When Zr5SiN8 (R-3m) is calculated with GGA-PBE (remark: doubtful), the directionally averaged hole effective mass (harmonic mean) is 0.598 m_e. We ran TPSS on K2SeO (P6_3mc) and found that its directionally averaged hole effective mass (harmonic mean) is 1.103 m_e. When lanthanum lutetium aluminum oxide (LaLuAl2O6) (P4/nbm) (with the lattice vectors of LaBiAl2O6) is calculated with GGA-PBEsol, the directionally averaged hole effective mass (harmonic mean) is 1.163 m_e. When Sc4InN5 (R-3m) (-0.75% uniaxial strain along [11-20]) is calculated with r²SCAN, the directionally averaged hole effective mass (harmonic mean) is 0.414 m_e, the energy relative to the unstrained structure is 0.937 meV per atom and the uniaxial tensile stress (negative in compression) is -3.011 GPa.